{"compound": "bare TiN(100) surface", "system": "reaction [C6H6N]* + Mo(PhEt)2 → [C6H6N]Mo(PhEt)* + PhEt (Mo(PhEt)2 = bis(ethylbenzene)molybdenum) at a full inhibitor layer of aniline (bound by aniline → C6H6N* + ½ H2; 4.5 per nm²), less one molecule per cell,, 1.78 nm² supercell, gas pressure 10 Pa", "method": "transition-state theory on r2SCAN+rVV10", "remark": "not checked against measurements; a higher saddle may lie on the way; a structure isn't fully relaxed; no saddle was found; the products lie above the transition state; with estimated vibrations", "log10 of the reactive sticking coefficient at 250 °C": -11.8}